First-principles data

* orthorhombic NbNa3S2Se2 (Fmm2, orthorhombic), neutral V_Nb defect, 32-atom supercell: DFT (PBEsol) total spin magnetic moment of the cell 1 Bohr magnetons, largest atomic spin magnetic moment 0.316 Bohr magnetons